Calculated properties

Crystal  Space group  Theory  Theoretical bandgap energy [eV]
MnRh2Al  Fm-3m  optB86b-vdW  0.00